Computed values

gaseous Si(OtBu)3, name: tris(tert-butoxo)silicon | binary-encounter-Bethe (BEB) theory on Hartree-Fock orbitals with an ωB97M-V threshold (remark: this method missed its lab check) | peak total electron-impact ionization cross section: 37.7 Å²
gaseous InMe2(OH2), name: aquadimethylindium | binary-encounter-Bethe (BEB) theory on G0W0 levels//ωB97X-D3(BJ) (remark: this method missed its lab check) | peak total electron-impact ionization cross section: 14.3 Å²
gaseous Se(SiH3), name: (silyl)selenium | binary-encounter-Bethe (BEB) theory on G0W0 levels//ωB97X-D3(BJ) (remark: this method missed its lab check) | peak total electron-impact ionization cross section: 9.21 Å²